LiRuGa2 (110) (#225), 10.7 Å thick
functional: PBE
density of states within about 0.2 eV of the Fermi level: 0.455 states/eV per atom

beta-Ge3N4 (P63/m), neutral N vacancy (site 2 of 2), 28-atom cell
functional: LDA
computed widest gap near the Fermi level: 1.173 eV
computed gap between filled and empty levels: 0.000 eV

ordered Hf0.5Ti0.5H2 (11-20) (#166), 4.9 Å thick
functional: PBE
density of states within about 0.2 eV of the Fermi level: 0.513 states/eV per atom

Hf2TaC3 (#164), neutral vacancy on the C sublattice (VC) (next to 6 Hf), 24 atoms per supercell, pure elements as reference
functional: AM05
remark: doubtful: it includes the strain energy of another functional's geometry
formation energy: 1.28 eV